Formula, Space group, Functional, E_form [eV per atom]
C21H24O8S2, "P1, #1", r2SCAN+rVV10, -0.27
Cs4HI2Br, "P2/m, #10", r2SCAN+rVV10, -1.43
ZrTa3Co2, "Fmm2, #42", r2SCAN, -0.13
Cs2UI2Cl4, "I4/mmm, #139", r2SCAN+U, -2.01
K3MoCl6, P21/c, r2SCAN+U+rVV10, -1.92
Na2HgGaF8, "Cmmm, #65", r2SCAN, -2.41
Y2BeO4, Pnma, r2SCAN, -3.59
Cs3Ir2O6, R-3, r2SCAN, -1.25